Relaxed structures from a DFT study of the reaction N-Ti(C5H5)(NMe2)2* + NH3 → N-Ti(C5H5)(NH2)(NMe2)* + HNMe2 (co-reactant's ligand exchange; following N-H* + TiCp(NMe2)3 → N-Ti(C5H5)(NMe2)2* + HNMe2; the grafted Ti is bonded to one N of the surface) on TiN(111), with a full layer of NH in the places of the next N

They can include metastable forms and reference structures, such as a clean host or a free molecule. Learned potentials proposed many of the starting structures, and made any amorphous part.

A slab (C9H28N50O12Ti49), relaxed in r2SCAN+rVV10 with the first 48 atoms held:
148
Lattice="10.3475 0 0 -5.1737 8.9612 0 0 0 27.5" pbc="T T F"
O 1.725 0 6
O 6.898 0 6
O -0.862 1.494 6
O 4.311 1.494 6
O 1.725 2.987 6
O 6.898 2.987 6
O -0.862 4.481 6
O 4.311 4.481 6
O -3.449 5.974 6
O 1.725 5.974 6
O -0.862 7.468 6
O 4.312 7.468 6
Ti 3.449 0 6.95
Ti 8.623 0 6.95
Ti 0.862 1.494 6.95
Ti 6.036 1.494 6.95
Ti -1.725 2.987 6.95
Ti 3.449 2.987 6.95
Ti 0.862 4.481 6.95
Ti 6.036 4.481 6.95
Ti -1.725 5.974 6.95
Ti 3.449 5.974 6.95
Ti -4.311 7.468 6.95
Ti 0.862 7.468 6.95
N 0 0 8.169
N 5.174 0 8.169
N 2.587 1.494 8.169
N 7.761 1.494 8.169
N 0 2.987 8.169
N 5.174 2.987 8.169
N -2.587 4.481 8.169
N 2.587 4.481 8.169
N 0 5.974 8.169
N 5.174 5.974 8.169
N -2.587 7.468 8.169
N 2.587 7.468 8.169
Ti 1.725 0 9.389
Ti 6.898 0 9.389
Ti -0.862 1.494 9.389
Ti 4.311 1.494 9.389
Ti 1.725 2.987 9.389
Ti 6.898 2.987 9.389
Ti -0.862 4.481 9.389
Ti 4.311 4.481 9.389
Ti -3.449 5.974 9.389
Ti 1.725 5.974 9.389
Ti -0.862 7.468 9.389
Ti 4.312 7.468 9.389
N 3.45 0.001 10.613
N 8.622 0.004 10.609
N 0.866 1.495 10.611
N 6.035 1.498 10.613
N -1.724 2.987 10.613
N 3.453 2.986 10.614
N 0.865 4.479 10.611
N 6.033 4.477 10.613
N -1.726 5.972 10.61
N 3.449 5.973 10.607
N -4.312 7.466 10.608
N 0.861 7.47 10.609
Ti 0.001 0.001 11.824
Ti 5.179 0.009 11.837
Ti 2.589 1.499 11.845
Ti 7.757 1.492 11.836
Ti 0.001 2.986 11.833
Ti 2.592 4.479 11.838
Ti 7.755 4.48 11.836
Ti -0.003 5.975 11.825
Ti 5.174 5.974 11.83
Ti -2.589 7.465 11.825
Ti 2.591 7.468 11.817
Ti 5.176 2.981 11.851
N -0.861 1.495 13.045
N -0.86 4.482 13.049
N 1.723 5.975 13.035
N -0.867 7.461 13.039
N 4.312 7.474 13.038
N -3.452 8.96 13.044
N 6.894 0.014 13.052
N 4.318 1.499 13.07
N 1.735 2.988 13.062
N 6.89 2.981 13.063
N 4.316 4.473 13.054
N 6.893 5.966 13.052
Ti 3.453 5.985 14.246
Ti 8.621 0.004 14.271
Ti 0.863 1.493 14.289
Ti -1.732 2.997 14.271
Ti 3.458 2.986 14.332
Ti 0.872 4.476 14.291
Ti 6.02 4.484 14.298
Ti -1.721 5.967 14.301
Ti -4.309 7.471 14.274
Ti 0.877 7.463 14.254
Ti -1.718 8.954 14.26
Ti 6.022 1.513 14.354
N -0.002 2.985 15.348
N -2.573 4.491 15.325
N 2.586 4.508 15.333
N 0.009 5.981 15.348
N 5.164 5.986 15.348
N -2.583 7.472 15.348
N 2.589 7.468 15.342
N 0.002 8.937 15.326
N 10.345 0.001 15.354
N 2.579 1.477 15.351
N 7.769 1.501 15.369
N 5.158 2.995 15.501
H 7.558 4.376 16.316
H 2.706 4.664 16.327
H 0.028 8.76 16.321
H 2.585 1.354 16.357
H 7.925 1.473 16.37
H -0.045 2.994 16.362
H 0.014 5.985 16.363
H 5.092 6.036 16.357
H 2.59 7.448 16.357
H -2.615 7.46 16.362
H 5.172 8.944 16.369
H 2.059 3.004 17.238
H 3.71 0.111 17.43
Ti 5.22 3.015 17.416
H 6.356 0.683 17.656
H -2.85 5.976 17.839
H -1.462 3.905 17.946
N 6.775 4.001 18.061
H 8.081 2.35 18.22
C 2.291 3.433 18.21
H 5.768 5.849 18.213
C 4.207 0.533 18.291
C 5.573 1.011 18.338
N 3.701 3.741 18.343
H 1.674 4.337 18.34
C 6.747 5.408 18.411
C 8.04 3.415 18.457
H 1.994 2.717 18.991
H 8.208 3.521 19.539
H 6.968 5.559 19.478
C 3.666 0.648 19.562
C 5.815 1.386 19.705
C 3.925 4.311 19.665
H 2.652 0.392 19.84
H 3.439 5.293 19.751
H 4.984 4.419 19.886
H 6.749 1.753 20.1
C 4.654 1.175 20.43
H 3.497 3.654 20.434
H 4.518 1.395 21.48

A slab (C9H28N50O12Ti49), relaxed in r2SCAN+rVV10 with the first 48 atoms held:
148
Lattice="10.3475 0 0 -5.1737 8.9612 0 0 0 27.5" pbc="T T F"
O 1.725 0 6
O 6.898 0 6
O -0.862 1.494 6
O 4.311 1.494 6
O 1.725 2.987 6
O 6.898 2.987 6
O -0.862 4.481 6
O 4.311 4.481 6
O -3.449 5.974 6
O 1.725 5.974 6
O -0.862 7.468 6
O 4.312 7.468 6
Ti 3.449 0 6.95
Ti 8.623 0 6.95
Ti 0.862 1.494 6.95
Ti 6.036 1.494 6.95
Ti -1.725 2.987 6.95
Ti 3.449 2.987 6.95
Ti 0.862 4.481 6.95
Ti 6.036 4.481 6.95
Ti -1.725 5.974 6.95
Ti 3.449 5.974 6.95
Ti -4.311 7.468 6.95
Ti 0.862 7.468 6.95
N 0 0 8.169
N 5.174 0 8.169
N 2.587 1.494 8.169
N 7.761 1.494 8.169
N 0 2.987 8.169
N 5.174 2.987 8.169
N -2.587 4.481 8.169
N 2.587 4.481 8.169
N 0 5.974 8.169
N 5.174 5.974 8.169
N -2.587 7.468 8.169
N 2.587 7.468 8.169
Ti 1.725 0 9.389
Ti 6.898 0 9.389
Ti -0.862 1.494 9.389
Ti 4.311 1.494 9.389
Ti 1.725 2.987 9.389
Ti 6.898 2.987 9.389
Ti -0.862 4.481 9.389
Ti 4.311 4.481 9.389
Ti -3.449 5.974 9.389
Ti 1.725 5.974 9.389
Ti -0.862 7.468 9.389
Ti 4.312 7.468 9.389
N 3.452 0 10.611
N 0.86 1.493 10.611
N 6.036 1.492 10.611
N 3.448 2.989 10.611
N 8.622 2.985 10.61
N 0.863 4.482 10.613
N 6.035 4.483 10.608
N -1.72 5.975 10.609
N 3.448 5.977 10.612
N -4.312 7.468 10.608
N 0.865 7.467 10.614
N 3.446 8.959 10.612
Ti 2.584 1.495 11.828
Ti 7.762 1.491 11.839
Ti -0.001 2.989 11.829
Ti 5.175 2.992 11.826
Ti -2.586 4.481 11.824
Ti 2.59 4.487 11.837
Ti -0.002 5.979 11.842
Ti 5.172 5.973 11.83
Ti -2.588 7.466 11.823
Ti 2.583 7.468 11.849
Ti 0.006 8.956 11.841
Ti 5.171 8.959 11.834
N 1.726 0.004 13.041
N 4.308 1.498 13.039
N 1.721 2.982 13.049
N 6.899 2.992 13.042
N -0.863 4.48 13.047
N -3.445 5.972 13.04
N 9.482 1.485 13.055
N 4.308 4.489 13.054
N 1.724 5.981 13.065
N -0.848 7.466 13.06
N 4.304 7.465 13.05
N 1.727 8.952 13.066
Ti -4.312 7.475 14.245
Ti 0.853 1.485 14.304
Ti 6.038 1.494 14.26
Ti -1.727 2.994 14.273
Ti 3.45 2.982 14.29
Ti 0.869 4.477 14.277
Ti 6.036 4.482 14.278
Ti -1.721 5.977 14.28
Ti 3.455 5.984 14.307
Ti -1.728 8.951 14.269
Ti 3.438 8.957 14.308
Ti 0.885 7.466 14.354
N 0.016 -0.001 15.334
N 5.163 0.019 15.33
N 7.753 1.504 15.348
N 5.178 2.981 15.346
N 2.584 4.455 15.32
N -2.59 7.465 15.343
N 2.593 1.486 15.352
N -0.005 2.988 15.351
N -2.588 4.483 15.357
N 0.003 5.956 15.371
N 5.186 5.986 15.356
N 2.608 7.455 15.482
H 5.074 0.16 16.327
H 2.593 4.606 16.326
H 5.049 8.789 16.328
H 2.578 1.468 16.367
H 7.755 1.611 16.355
H -0.009 3.023 16.365
H 5.188 2.968 16.359
H -2.573 4.492 16.372
H -0.098 5.909 16.381
H 5.341 6.051 16.355
H -2.695 7.472 16.352
Ti 2.687 7.261 17.387
H -0.932 7.729 17.364
H 6.456 0.27 17.715
H -0.292 1.301 17.846
H 4.86 4.789 17.75
H 3.661 3.521 17.98
N 2.894 5.478 18.083
N 4.156 8.286 18.114
H 8.319 1.181 18.179
H 1.369 4.019 18.166
C 3.961 4.529 18.307
C -0.329 7.797 18.257
H -4.083 8.197 18.258
C 0.999 8.375 18.333
C 9.291 0.744 18.41
H 5.437 6.64 18.433
H 0.824 5.681 18.473
C 1.645 4.978 18.636
C 5.365 7.702 18.662
H 4.213 4.464 19.375
H 9.476 0.921 19.48
C -0.654 7.3 19.5
H 1.717 4.823 19.72
H -1.559 6.76 19.747
C 1.408 8.248 19.718
H 5.401 7.808 19.756
H 2.324 8.63 20.143
C 0.423 7.566 20.399
H 0.462 7.272 21.439

A slab (C9H28N50O12Ti49), relaxed in r2SCAN+rVV10 with the first 48 atoms held:
148
Lattice="10.3475 0 0 -5.1737 8.9612 0 0 0 27.5" pbc="T T F"
O 1.725 0 6
O 6.898 0 6
O -0.862 1.494 6
O 4.311 1.494 6
O 1.725 2.987 6
O 6.898 2.987 6
O -0.862 4.481 6
O 4.311 4.481 6
O -3.449 5.974 6
O 1.725 5.974 6
O -0.862 7.468 6
O 4.312 7.468 6
Ti 3.449 0 6.95
Ti 8.623 0 6.95
Ti 0.862 1.494 6.95
Ti 6.036 1.494 6.95
Ti -1.725 2.987 6.95
Ti 3.449 2.987 6.95
Ti 0.862 4.481 6.95
Ti 6.036 4.481 6.95
Ti -1.725 5.974 6.95
Ti 3.449 5.974 6.95
Ti -4.311 7.468 6.95
Ti 0.862 7.468 6.95
N 0 0 8.169
N 5.174 0 8.169
N 2.587 1.494 8.169
N 7.761 1.494 8.169
N 0 2.987 8.169
N 5.174 2.987 8.169
N -2.587 4.481 8.169
N 2.587 4.481 8.169
N 0 5.974 8.169
N 5.174 5.974 8.169
N -2.587 7.468 8.169
N 2.587 7.468 8.169
Ti 1.725 0 9.389
Ti 6.898 0 9.389
Ti -0.862 1.494 9.389
Ti 4.311 1.494 9.389
Ti 1.725 2.987 9.389
Ti 6.898 2.987 9.389
Ti -0.862 4.481 9.389
Ti 4.311 4.481 9.389
Ti -3.449 5.974 9.389
Ti 1.725 5.974 9.389
Ti -0.862 7.468 9.389
Ti 4.312 7.468 9.389
N 3.45 0.001 10.613
N 8.622 0.004 10.608
N 0.866 1.495 10.611
N 6.035 1.497 10.613
N -1.724 2.987 10.613
N 3.452 2.985 10.614
N 0.864 4.479 10.611
N 6.034 4.477 10.613
N -1.726 5.972 10.61
N 3.449 5.973 10.607
N -4.311 7.466 10.608
N 0.861 7.47 10.609
Ti 0 0.001 11.824
Ti 5.178 0.008 11.837
Ti 2.589 1.498 11.845
Ti 7.757 1.492 11.836
Ti 0.001 2.986 11.833
Ti 5.176 2.982 11.85
Ti 2.592 4.479 11.837
Ti 7.755 4.48 11.836
Ti -0.004 5.975 11.826
Ti 5.174 5.974 11.83
Ti -2.589 7.466 11.826
Ti 2.592 7.468 11.816
N -0.861 1.495 13.046
N -0.86 4.482 13.049
N 1.723 5.975 13.034
N -0.867 7.462 13.04
N 4.312 7.474 13.038
N -3.452 8.96 13.045
N 6.894 0.014 13.052
N 4.318 1.499 13.069
N 1.735 2.988 13.062
N 6.89 2.981 13.063
N 4.316 4.473 13.053
N 6.893 5.966 13.052
Ti 3.451 5.985 14.244
Ti 8.621 0.004 14.272
Ti 0.864 1.492 14.289
Ti 3.458 2.986 14.33
Ti 8.616 2.997 14.271
Ti 0.872 4.476 14.293
Ti 6.02 4.485 14.3
Ti -1.721 5.967 14.3
Ti -4.309 7.47 14.274
Ti 0.877 7.464 14.255
Ti -1.717 8.953 14.262
Ti 6.021 1.515 14.352
N -0.002 2.985 15.348
N -2.573 4.49 15.325
N 2.586 4.508 15.332
N 0.01 5.98 15.348
N 5.163 5.986 15.349
N -2.583 7.472 15.348
N 2.589 7.469 15.342
N 0.003 8.938 15.327
N 10.345 0.001 15.354
N 2.579 1.478 15.351
N 7.768 1.501 15.369
N 5.156 2.996 15.5
H 7.565 4.369 16.317
H 2.714 4.659 16.325
H 0.035 8.778 16.324
H 2.597 1.352 16.357
H 7.914 1.471 16.371
H -0.042 2.992 16.362
H 0.014 5.992 16.364
H 5.079 6.04 16.357
H 2.588 7.443 16.357
H -2.622 7.452 16.362
H 5.171 8.945 16.369
H 2.047 2.991 17.245
H 3.691 0.064 17.418
Ti 5.204 3.04 17.414
H 6.315 0.7 17.711
H -2.768 5.94 17.841
H -1.467 3.816 17.945
N 6.776 3.997 18.065
C 2.274 3.456 18.202
H 5.84 5.885 18.18
C 4.153 0.518 18.282
H 8.018 2.3 18.257
N 3.681 3.782 18.323
H 1.648 4.359 18.299
C 5.503 1.035 18.354
C 6.796 5.406 18.402
C 8.019 3.371 18.469
H 1.984 2.765 19.008
C 3.571 0.652 19.532
H 8.196 3.493 19.548
H 7.001 5.559 19.472
C 3.898 4.417 19.617
H 3.421 5.408 19.649
C 5.695 1.45 19.72
H 2.555 0.378 19.786
H 4.956 4.527 19.841
H 6.609 1.847 20.135
C 4.518 1.228 20.416
H 3.457 3.805 20.414
H 4.345 1.472 21.455

A slab (C9H28N50O12Ti49), relaxed in r2SCAN+rVV10 with the first 48 atoms held:
148
Lattice="10.3475 0 0 -5.1737 8.9612 0 0 0 27.5" pbc="T T F"
O 1.725 0 6
O 6.898 0 6
O -0.862 1.494 6
O 4.312 1.494 6
O 1.725 2.987 6
O 6.898 2.987 6
O -0.862 4.481 6
O 4.312 4.481 6
O -3.449 5.974 6
O 1.725 5.974 6
O -0.862 7.468 6
O 4.312 7.468 6
Ti 3.449 0 6.95
Ti 8.623 0 6.95
Ti 0.862 1.494 6.95
Ti 6.036 1.494 6.95
Ti -1.725 2.987 6.95
Ti 3.449 2.987 6.95
Ti 0.862 4.481 6.95
Ti 6.036 4.481 6.95
Ti -1.725 5.974 6.95
Ti 3.449 5.974 6.95
Ti -4.312 7.468 6.95
Ti 0.862 7.468 6.95
N 0 0 8.17
N 5.174 0 8.17
N 2.587 1.494 8.17
N 7.761 1.494 8.17
N 0 2.987 8.17
N 5.174 2.987 8.17
N -2.587 4.481 8.17
N 2.587 4.481 8.17
N 0 5.974 8.17
N 5.174 5.974 8.17
N -2.587 7.468 8.17
N 2.587 7.468 8.17
Ti 1.725 0 9.389
Ti 6.898 0 9.389
Ti -0.862 1.494 9.389
Ti 4.312 1.494 9.389
Ti 1.725 2.987 9.389
Ti 6.898 2.987 9.389
Ti -0.862 4.481 9.389
Ti 4.312 4.481 9.389
Ti -3.449 5.974 9.389
Ti 1.725 5.974 9.389
Ti -0.862 7.468 9.389
Ti 4.312 7.468 9.389
N 3.453 -0.001 10.609
N 0.858 1.493 10.61
N 6.038 1.491 10.61
N 3.447 2.991 10.607
N 8.624 2.983 10.611
N 0.862 4.482 10.614
N 6.035 4.485 10.605
N -1.718 5.974 10.61
N 3.446 5.981 10.614
N -4.313 7.47 10.608
N 0.867 7.466 10.615
N 3.446 8.958 10.614
Ti 10.337 0.001 11.839
Ti 2.586 1.499 11.821
Ti 7.768 1.486 11.842
Ti 0.001 2.99 11.833
Ti 5.177 2.992 11.808
Ti 2.591 4.488 11.835
Ti 7.757 4.48 11.82
Ti 0.003 5.982 11.846
Ti 5.17 5.972 11.827
Ti -2.586 7.467 11.819
Ti 0.004 8.952 11.836
Ti 2.585 7.472 11.86
N 1.728 0.004 13.032
N 4.305 1.501 13.024
N 1.722 2.983 13.047
N 6.9 2.996 13.033
N -0.862 4.477 13.046
N 4.307 4.492 13.047
N -3.442 5.97 13.034
N 9.476 1.477 13.071
N 1.727 5.986 13.072
N -0.846 7.466 13.063
N 4.297 7.468 13.061
N 1.733 8.948 13.073
Ti 6.029 1.505 14.217
Ti -4.309 7.462 14.226
Ti 0.856 1.479 14.292
Ti -1.719 2.987 14.284
Ti 3.445 2.987 14.276
Ti 0.881 4.475 14.273
Ti 6.033 4.481 14.271
Ti -1.716 5.972 14.284
Ti 3.443 6.005 14.327
Ti -1.732 8.949 14.265
Ti 0.894 7.477 14.367
Ti 3.433 8.947 14.377
N 5.155 0.041 15.308
N 2.593 1.483 15.345
N 0.001 2.986 15.348
N 5.172 2.983 15.337
N 2.585 4.459 15.328
N 5.195 5.98 15.316
N -2.589 7.465 15.341
N -5.145 8.944 15.336
N 7.733 1.519 15.351
N 7.757 4.48 15.352
N -0.003 5.947 15.353
N 2.596 7.465 15.589
H 5.11 0.278 16.286
H 7.541 1.612 16.341
H 2.742 4.629 16.319
H 5.255 6.045 16.321
H 5.249 8.711 16.324
H 2.584 1.494 16.36
H 0.043 3.006 16.362
H 5.167 2.958 16.351
H 7.74 4.485 16.368
H 0.022 5.804 16.355
H -2.671 7.482 16.352
H 9.216 1.197 17.087
H -0.448 7.605 17.125
Ti 2.681 7.324 17.577
H 5.144 4.432 17.704
H 6.087 0.852 17.914
C 0.236 7.679 17.953
C 9.514 0.877 18.08
N 3.369 5.522 18.087
H 5.398 6.137 18.117
H 0.218 1.177 18.219
H 3.137 3.435 18.234
H 1.625 4.324 18.186
C 4.78 5.264 18.324
N 4.199 8.401 18.253
C 0.954 8.828 18.36
C 2.642 4.359 18.571
H 8.927 1.431 18.833
H 0.191 5.626 18.764
C 0.59 6.627 18.808
H 4.959 4.982 19.375
H -4.498 8.102 19.535
C 1.707 8.483 19.507
C 4.751 8.074 19.562
H 2.603 4.316 19.672
C 1.503 7.122 19.773
H 4.443 7.089 19.904
H 7.518 0.19 20.064
H 4.435 8.803 20.323
H 1.973 6.548 20.557

A slab (C9H31N51O12Ti49), relaxed in r2SCAN+rVV10 with the first 48 atoms held:
152
Lattice="10.3475 0 0 -5.1737 8.9612 0 0 0 27.5" pbc="T T F"
O 1.725 0 6
O 6.898 0 6
O -0.862 1.494 6
O 4.312 1.494 6
O 1.725 2.987 6
O 6.898 2.987 6
O -0.862 4.481 6
O 4.312 4.481 6
O -3.449 5.974 6
O 1.725 5.974 6
O -0.862 7.468 6
O 4.312 7.468 6
Ti 3.449 0 6.95
Ti 8.623 0 6.95
Ti 0.862 1.494 6.95
Ti 6.036 1.494 6.95
Ti -1.725 2.987 6.95
Ti 3.449 2.987 6.95
Ti 0.862 4.481 6.95
Ti 6.036 4.481 6.95
Ti -1.725 5.974 6.95
Ti 3.449 5.974 6.95
Ti -4.312 7.468 6.95
Ti 0.862 7.468 6.95
N 0 0 8.17
N 5.174 0 8.17
N 2.587 1.494 8.17
N 7.761 1.494 8.17
N 0 2.987 8.17
N 5.174 2.987 8.17
N -2.587 4.481 8.17
N 2.587 4.481 8.17
N 0 5.974 8.17
N 5.174 5.974 8.17
N -2.587 7.468 8.17
N 2.587 7.468 8.17
Ti 1.725 0 9.389
Ti 6.898 0 9.389
Ti -0.862 1.494 9.389
Ti 4.312 1.494 9.389
Ti 1.725 2.987 9.389
Ti 6.898 2.987 9.389
Ti -0.862 4.481 9.389
Ti 4.312 4.481 9.389
Ti -3.449 5.974 9.389
Ti 1.725 5.974 9.389
Ti -0.862 7.468 9.389
Ti 4.312 7.468 9.389
N 3.452 0 10.608
N 0.859 1.493 10.61
N 6.036 1.493 10.613
N 3.448 2.991 10.61
N 8.622 2.983 10.611
N 0.863 4.481 10.613
N 6.035 4.483 10.609
N -1.72 5.973 10.608
N 3.448 5.979 10.614
N -4.312 7.469 10.607
N 0.867 7.467 10.613
N 3.446 8.959 10.614
Ti 2.589 1.499 11.822
Ti 7.762 1.49 11.846
Ti -0.001 2.988 11.832
Ti 5.173 2.993 11.825
Ti -2.586 4.481 11.825
Ti 2.59 4.488 11.837
Ti 0.001 5.978 11.837
Ti 5.174 5.979 11.831
Ti -2.587 7.464 11.816
Ti 0.006 8.954 11.836
Ti 5.169 8.958 11.837
Ti 2.581 7.47 11.854
N 1.725 0.001 13.032
N 4.308 1.502 13.036
N 1.726 2.984 13.049
N 6.899 2.991 13.044
N -0.862 4.48 13.046
N -3.445 5.97 13.04
N 9.483 1.484 13.061
N 4.307 4.487 13.053
N 1.723 5.985 13.064
N -0.848 7.465 13.052
N 4.303 7.468 13.056
N 1.726 8.953 13.071
Ti -4.305 7.46 14.247
Ti -1.738 8.955 14.248
Ti 0.86 1.491 14.295
Ti 6.029 1.492 14.259
Ti -1.723 2.992 14.284
Ti 3.438 2.98 14.311
Ti 0.873 4.486 14.269
Ti 6.036 4.477 14.277
Ti -1.723 5.979 14.272
Ti 3.46 5.984 14.297
Ti 3.447 8.955 14.332
Ti 0.882 7.475 14.355
N 5.151 0.015 15.328
N 2.587 1.481 15.345
N 7.752 1.512 15.347
N -0.002 2.991 15.348
N 2.588 4.463 15.324
N 5.188 5.975 15.349
N -2.588 7.469 15.341
N -5.147 8.95 15.336
N 5.176 2.979 15.351
N -2.585 4.482 15.354
N 0.002 5.965 15.372
N 2.603 7.475 15.504
H 4.938 0.123 16.311
H 2.591 4.689 16.318
H -5.041 8.79 16.33
H 2.606 1.408 16.367
H 7.671 1.593 16.353
H 0.042 3.01 16.361
H 5.171 2.997 16.365
H 7.748 4.494 16.369
H -0.112 5.828 16.369
H 5.269 6.019 16.358
H -2.603 7.517 16.355
H 9.3 1.151 17.227
H 6.119 1.17 17.417
Ti 2.546 7.391 17.403
H -0.017 7.599 17.56
H 4.016 3.975 17.831
H 1.533 3.76 17.939
N 2.637 5.56 18.075
C 9.534 0.755 18.213
H 0.559 5.215 18.205
H 4.738 5.545 18.237
C 6.128 0.529 18.286
H 0.275 0.83 18.35
C 0.609 8.085 18.306
C 3.878 4.897 18.418
N 3.905 8.347 18.366
N 2.889 1.037 18.526
C 1.507 4.735 18.452
H 3.895 1.068 18.686
H 2.583 0.151 18.915
H 9.054 1.392 18.972
H 2.485 1.755 19.118
H 1.503 4.539 19.537
H 3.898 4.613 19.482
C 6.41 0.922 19.587
C 0.682 7.677 19.68
C 4.218 7.904 19.715
H 6.73 1.91 19.892
H 3.789 6.928 19.93
H 5.307 7.854 19.866
H 0.462 6.688 20.054
C 1.07 8.767 20.444
H 3.81 8.612 20.45
H 1.242 8.76 21.511

A slab (C9H31N51O12Ti49), relaxed in r2SCAN+rVV10 with the first 48 atoms held:
152
Lattice="10.3475 0 0 -5.1737 8.9612 0 0 0 27.5" pbc="T T F"
O 1.725 0 6
O 6.898 0 6
O -0.862 1.494 6
O 4.312 1.494 6
O 1.725 2.987 6
O 6.898 2.987 6
O -0.862 4.481 6
O 4.312 4.481 6
O -3.449 5.974 6
O 1.725 5.974 6
O -0.862 7.468 6
O 4.312 7.468 6
Ti 3.449 0 6.95
Ti 8.623 0 6.95
Ti 0.862 1.494 6.95
Ti 6.036 1.494 6.95
Ti -1.725 2.987 6.95
Ti 3.449 2.987 6.95
Ti 0.862 4.481 6.95
Ti 6.036 4.481 6.95
Ti -1.725 5.974 6.95
Ti 3.449 5.974 6.95
Ti -4.312 7.468 6.95
Ti 0.862 7.468 6.95
N 0 0 8.17
N 5.174 0 8.17
N 2.587 1.494 8.17
N 7.761 1.494 8.17
N 0 2.987 8.17
N 5.174 2.987 8.17
N -2.587 4.481 8.17
N 2.587 4.481 8.17
N 0 5.974 8.17
N 5.174 5.974 8.17
N -2.587 7.468 8.17
N 2.587 7.468 8.17
Ti 1.725 0 9.389
Ti 6.898 0 9.389
Ti -0.862 1.494 9.389
Ti 4.312 1.494 9.389
Ti 1.725 2.987 9.389
Ti 6.898 2.987 9.389
Ti -0.862 4.481 9.389
Ti 4.312 4.481 9.389
Ti -3.449 5.974 9.389
Ti 1.725 5.974 9.389
Ti -0.862 7.468 9.389
Ti 4.312 7.468 9.389
N 3.452 0 10.609
N 0.86 1.493 10.61
N 6.036 1.494 10.613
N 3.448 2.991 10.61
N 8.622 2.983 10.611
N 0.863 4.481 10.613
N 6.035 4.483 10.609
N -1.72 5.973 10.608
N 3.448 5.979 10.614
N -4.312 7.469 10.607
N 0.867 7.467 10.613
N 3.446 8.96 10.614
Ti 2.589 1.498 11.823
Ti 7.762 1.49 11.846
Ti -0.001 2.987 11.832
Ti 5.173 2.993 11.826
Ti -2.586 4.481 11.825
Ti 2.591 4.488 11.838
Ti 0.001 5.979 11.837
Ti 5.174 5.978 11.831
Ti -2.587 7.463 11.815
Ti 0.006 8.954 11.836
Ti 5.169 8.958 11.836
Ti 2.58 7.47 11.853
N 1.726 0.001 13.031
N 4.309 1.502 13.037
N 1.726 2.984 13.049
N 6.898 2.99 13.044
N -0.862 4.48 13.045
N -3.444 5.97 13.039
N 9.483 1.484 13.061
N 4.307 4.488 13.054
N 1.723 5.985 13.065
N -0.848 7.465 13.052
N 4.303 7.468 13.055
N 1.726 8.953 13.072
Ti -4.304 7.461 14.245
Ti -1.738 8.956 14.248
Ti 0.86 1.491 14.296
Ti 6.028 1.491 14.262
Ti -1.724 2.991 14.284
Ti 3.437 2.981 14.31
Ti 0.872 4.486 14.268
Ti 6.035 4.477 14.276
Ti -1.723 5.978 14.273
Ti 3.461 5.985 14.3
Ti 3.448 8.955 14.33
Ti 0.883 7.474 14.356
N 5.15 0.012 15.329
N 2.586 1.481 15.345
N 7.753 1.511 15.346
N -0.002 2.991 15.347
N 2.587 4.463 15.324
N -2.588 7.469 15.341
N -5.147 8.95 15.333
N 5.175 2.979 15.351
N -2.585 4.482 15.354
N 0.002 5.965 15.372
N 5.188 5.976 15.35
N 2.606 7.476 15.504
H 4.938 0.102 16.314
H 2.578 4.689 16.319
H -5.047 8.786 16.327
H 2.613 1.415 16.367
H 7.668 1.583 16.353
H 0.037 3.009 16.36
H 5.167 3.01 16.366
H 7.752 4.492 16.369
H -0.107 5.835 16.371
H 5.286 6.034 16.357
H -2.602 7.517 16.355
H 9.294 1.169 17.251
H 6.092 1.198 17.382
Ti 2.59 7.393 17.405
H 0.03 7.611 17.63
H 3.928 3.906 17.826
H 1.45 3.811 17.94
N 2.633 5.559 18.078
C 9.583 0.749 18.211
H 4.737 5.442 18.185
C 6.165 0.577 18.262
H 0.33 0.832 18.293
H 0.545 5.303 18.252
C 0.684 8.127 18.332
N 3.972 8.334 18.35
C 3.85 4.843 18.401
N 2.928 1.07 18.54
C 1.477 4.778 18.468
H 3.934 1.12 18.695
H 2.64 0.181 18.937
H 9.137 1.36 19.01
H 2.511 1.785 19.127
C 6.502 1.009 19.539
H 1.489 4.564 19.549
H 3.884 4.576 19.469
C 0.836 7.754 19.711
H 5.464 7.783 19.741
C 4.368 7.851 19.664
H 6.809 2.012 19.803
H 3.941 6.875 19.881
H 0.659 6.77 20.119
H 4.021 8.543 20.442
C 1.236 8.871 20.428
H 1.463 8.894 21.485
